Calculations on cubic Ba6GeO8 (space group Fm-3m) with HSE06 hybrid DFT yield a computed minimum direct band gap of 2.169 eV. With MACE-MPA-0 (machine-learned potential), we obtain for hexagonal NiCuAl2 (space group P-6m2) a bulk modulus B0 of 120 GPa.